DFT results

| Compound | Symmetry | Theory | Result |
|---|---|---|---|
| Zn3V2 | I4/mmm, no. 139 | DFT (r2SCAN) | V-site V_zz -0.76 ×10²¹ V/m²; V quadrupolar asymmetry parameter η_Q 0.15; absolute value of the nuclear quadrupole coupling constant of vanadium 0.950 MHz; position of the highest-frequency peak in the vanadium NQR spectrum 0.203 MHz |
| potassium gadolinium tungstate | C2/c, no. 15 | DFT (r2SCAN) | K-site V_zz -2.12 ×10²¹ V/m²; K quadrupolar asymmetry parameter η_Q 0.34; absolute value of the nuclear quadrupole coupling constant of potassium 3.09 MHz; position of the highest-frequency peak in the potassium NQR spectrum 1.57 MHz; Gd-site V_zz -5.92 ×10²¹ V/m²; Gd quadrupolar asymmetry parameter η_Q 0.55 |
| LaY2ZrN4 | P2/m | DFT (r2SCAN) | La-site V_zz -11.8 ×10²¹ V/m²; La quadrupolar asymmetry parameter η_Q 0.03; absolute value of the nuclear quadrupole coupling constant of lanthanum 58.5 MHz; position of the highest-frequency peak in the lanthanum NQR spectrum 12.5 MHz; Zr-site V_zz -4.58 ×10²¹ V/m²; Zr quadrupolar asymmetry parameter η_Q 0.23 |
| Tutton salt Rb2Mg(SO4)2·6H2O | - | DFT (r2SCAN) | Rb-site V_zz 1.38 ×10²¹ V/m²; Rb quadrupolar asymmetry parameter η_Q 0.95; absolute value of the nuclear quadrupole coupling constant of rubidium 4.46 MHz; position of the highest-frequency peak in the rubidium NQR spectrum 2.54 MHz; Mg-site V_zz -0.97 ×10²¹ V/m²; Mg quadrupolar asymmetry parameter η_Q 0.49 |
| Cr2Sr5N6 | C2/c, no. 15 | DFT (r2SCAN) | Cr-site V_zz -3.22 ×10²¹ V/m²; Cr quadrupolar asymmetry parameter η_Q 0.99; absolute value of the nuclear quadrupole coupling constant of chromium 11.7 MHz; position of the highest-frequency peak in the chromium NQR spectrum 6.72 MHz |
| ZnAgCa | C2/m, no. 12 | DFT (r2SCAN) | Zn-site V_zz 2.70 ×10²¹ V/m²; Zn quadrupolar asymmetry parameter η_Q 0.18; absolute value of the nuclear quadrupole coupling constant of zinc 7.97 MHz; position of the highest-frequency peak in the zinc NQR spectrum 2.38 MHz |
| Sn3Pd4La2 | Cmce, no. 64 | DFT (r2SCAN) | La-site V_zz -7.13 ×10²¹ V/m²; La quadrupolar asymmetry parameter η_Q 0.89; absolute value of the nuclear quadrupole coupling constant of lanthanum 35.5 MHz; position of the highest-frequency peak in the lanthanum NQR spectrum 6.97 MHz |
| RhPt2Ge4 | C2/m | DFT (r2SCAN) | Rh-site V_zz 6.63 ×10²¹ V/m²; Rh quadrupolar asymmetry parameter η_Q 0.70 |
| IrCrBr6 | C2, no. 5 | r2SCAN+U+rVV10 | Cr-site V_zz 0.55 ×10²¹ V/m²; Cr quadrupolar asymmetry parameter η_Q 0.05; absolute value of the nuclear quadrupole coupling constant of chromium 1.98 MHz; position of the highest-frequency peak in the chromium NQR spectrum 0.990 MHz |
| Al4Pd4La3 | I-43m, no. 217 | DFT (r2SCAN) | La-site V_zz -12.8 ×10²¹ V/m²; La quadrupolar asymmetry parameter η_Q 0.00; absolute value of the nuclear quadrupole coupling constant of lanthanum 63.9 MHz; position of the highest-frequency peak in the lanthanum NQR spectrum 13.7 MHz; Pd-site V_zz -6.74 ×10²¹ V/m²; Pd quadrupolar asymmetry parameter η_Q 0.00 |
| Ra2Al2O5 | Ima2 | DFT (r2SCAN) | Ra-site V_zz 43.2 ×10²¹ V/m²; Ra quadrupolar asymmetry parameter η_Q 0.17 |
| Al3AuLa3Ge2 | P-62m, no. 189 | DFT (r2SCAN) | La-site V_zz 5.17 ×10²¹ V/m²; La quadrupolar asymmetry parameter η_Q 0.02; absolute value of the nuclear quadrupole coupling constant of lanthanum 25.8 MHz; position of the highest-frequency peak in the lanthanum NQR spectrum 5.52 MHz; Al-site V_zz 1.02 ×10²¹ V/m²; Al quadrupolar asymmetry parameter η_Q 0.60 |
| InMnTlF6 | P-31c, no. 163 | r2SCAN+U | In-site V_zz 3.42 ×10²¹ V/m²; In quadrupolar asymmetry parameter η_Q 0.00; absolute value of the nuclear quadrupole coupling constant of indium 63.8 MHz; position of the highest-frequency peak in the indium NQR spectrum 10.6 MHz; F-site V_zz 6.28 ×10²¹ V/m²; F quadrupolar asymmetry parameter η_Q 0.80 |
| MnLi3SbO6 | C2, no. 5 | r2SCAN+U | Mn-site V_zz 1.27 ×10²¹ V/m²; Mn quadrupolar asymmetry parameter η_Q 0.12; absolute value of the nuclear quadrupole coupling constant of manganese 10.1 MHz; position of the highest-frequency peak in the manganese NQR spectrum 3.02 MHz; Sb-site V_zz 6.69 ×10²¹ V/m²; Sb quadrupolar asymmetry parameter η_Q 0.71 |
| Pt7Pd3Mn2 | Fmmm, no. 69 | DFT (r2SCAN) | Mn-site V_zz -0.93 ×10²¹ V/m²; Mn quadrupolar asymmetry parameter η_Q 0.05; absolute value of the nuclear quadrupole coupling constant of manganese 7.44 MHz; position of the highest-frequency peak in the manganese NQR spectrum 2.23 MHz |
| SrRaN4 | C2, no. 5 | DFT (r2SCAN) | Ra-site V_zz 19.3 ×10²¹ V/m²; Ra quadrupolar asymmetry parameter η_Q 0.19; Sr-site V_zz 3.30 ×10²¹ V/m²; Sr quadrupolar asymmetry parameter η_Q 0.67; absolute value of the nuclear quadrupole coupling constant of strontium 24.4 MHz; position of the highest-frequency peak in the strontium NQR spectrum 3.91 MHz |
| germanium dioxide | Ima2, no. 46 | DFT (r2SCAN) | Ge-site V_zz -1.37 ×10²¹ V/m²; Ge quadrupolar asymmetry parameter η_Q 0.92; absolute value of the nuclear quadrupole coupling constant of germanium 6.50 MHz; position of the highest-frequency peak in the germanium NQR spectrum 1.01 MHz |
| TlIn4Cl5 | I4/m | r2SCAN+rVV10 | Tl-site V_zz -2.10 ×10²¹ V/m²; Tl quadrupolar asymmetry parameter η_Q 0.00; In-site V_zz -1.18 ×10²¹ V/m²; In quadrupolar asymmetry parameter η_Q 0.54; absolute value of the nuclear quadrupole coupling constant of indium 22.1 MHz; position of the highest-frequency peak in the indium NQR spectrum 3.60 MHz |
| Al2La3Ge2 | C2/m, no. 12 | DFT (r2SCAN) | Al-site V_zz 0.54 ×10²¹ V/m²; Al quadrupolar asymmetry parameter η_Q 0.12; absolute value of the nuclear quadrupole coupling constant of aluminum 1.92 MHz; position of the highest-frequency peak in the aluminum NQR spectrum 0.573 MHz; Ge-site V_zz 4.38 ×10²¹ V/m²; Ge quadrupolar asymmetry parameter η_Q 0.29 |
| HgPb3Tl2Cl8 | R3m, no. 160 | r2SCAN+rVV10 | Pb-site V_zz -10.0 ×10²¹ V/m²; Pb quadrupolar asymmetry parameter η_Q 0.70 |
| Ga2Cu4La3 | C2/m, no. 12 | DFT (r2SCAN) | Ga-site V_zz 2.53 ×10²¹ V/m²; Ga quadrupolar asymmetry parameter η_Q 0.15; absolute value of the nuclear quadrupole coupling constant of gallium 10.5 MHz; position of the highest-frequency peak in the gallium NQR spectrum 5.26 MHz |
| CuCr2O4 | I41/amd | r2SCAN+U | Cu-site V_zz -17.3 ×10²¹ V/m²; Cu quadrupolar asymmetry parameter η_Q 0.00; absolute value of the nuclear quadrupole coupling constant of copper 92.0 MHz; position of the highest-frequency peak in the copper NQR spectrum 46.0 MHz; Cr-site V_zz -1.42 ×10²¹ V/m²; Cr quadrupolar asymmetry parameter η_Q 0.45 |
| Ir3Rh3V2 | P-6m2, no. 187 | DFT (r2SCAN) | Rh-site V_zz -4.10 ×10²¹ V/m²; Rh quadrupolar asymmetry parameter η_Q 0.20 |
| Ag3CrF6 | R-3c | r2SCAN+U | F-site V_zz 7.37 ×10²¹ V/m²; F quadrupolar asymmetry parameter η_Q 0.20 |
| Sn3Au5Sr2 | Ibam, no. 72 | DFT (r2SCAN) | Sr-site V_zz -1.45 ×10²¹ V/m²; Sr quadrupolar asymmetry parameter η_Q 0.92; absolute value of the nuclear quadrupole coupling constant of strontium 10.7 MHz; position of the highest-frequency peak in the strontium NQR spectrum 1.66 MHz |
| Ba6RhCuAu2 | R3 | DFT (r2SCAN) | Rh-site V_zz -0.02 ×10²¹ V/m²; Cu-site V_zz -0.29 ×10²¹ V/m²; Cu quadrupolar asymmetry parameter η_Q 0.00; absolute value of the nuclear quadrupole coupling constant of copper 1.54 MHz; position of the highest-frequency peak in the copper NQR spectrum 0.772 MHz |
| InPd2Te3 | P-3m1, no. 164 | r2SCAN+rVV10 | In-site V_zz -3.30 ×10²¹ V/m²; In quadrupolar asymmetry parameter η_Q 0.00; absolute value of the nuclear quadrupole coupling constant of indium 61.6 MHz; position of the highest-frequency peak in the indium NQR spectrum 10.3 MHz; Te-site V_zz -6.88 ×10²¹ V/m²; Te quadrupolar asymmetry parameter η_Q 0.18 |
| ZnCdTe2 | I-42d, no. 122 | r2SCAN+rVV10 | Cd-site V_zz 1.49 ×10²¹ V/m²; Cd quadrupolar asymmetry parameter η_Q 0.00; Zn-site V_zz -0.35 ×10²¹ V/m²; Zn quadrupolar asymmetry parameter η_Q 0.00; absolute value of the nuclear quadrupole coupling constant of zinc 1.03 MHz; position of the highest-frequency peak in the zinc NQR spectrum 0.310 MHz |
| Sc3RuC4 | Immm | DFT (r2SCAN) | Ru-site V_zz 14.9 ×10²¹ V/m²; Ru quadrupolar asymmetry parameter η_Q 0.04; absolute value of the nuclear quadrupole coupling constant of ruthenium 166 MHz; position of the highest-frequency peak in the ruthenium NQR spectrum 49.7 MHz; C-site V_zz 2.18 ×10²¹ V/m²; C quadrupolar asymmetry parameter η_Q 0.59 |
| Na2TlYI6 | R3 | r2SCAN+rVV10 | Tl-site V_zz 2.24 ×10²¹ V/m²; Tl quadrupolar asymmetry parameter η_Q 0.00; Y-site V_zz -0.24 ×10²¹ V/m²; Y quadrupolar asymmetry parameter η_Q 0.00 |
| Co6Nb2Ta5 | R-3m, no. 166 | DFT (r2SCAN) | Nb-site V_zz 13.4 ×10²¹ V/m²; Nb quadrupolar asymmetry parameter η_Q 0.01; absolute value of the nuclear quadrupole coupling constant of niobium 104 MHz; position of the highest-frequency peak in the niobium NQR spectrum 17.3 MHz; Co-site V_zz 1.39 ×10²¹ V/m²; Co quadrupolar asymmetry parameter η_Q 0.90 |
| LaPd4Al6 | P-6m2 | DFT (r2SCAN) | La-site V_zz -9.16 ×10²¹ V/m²; La quadrupolar asymmetry parameter η_Q 0.00; absolute value of the nuclear quadrupole coupling constant of lanthanum 45.6 MHz; position of the highest-frequency peak in the lanthanum NQR spectrum 9.77 MHz |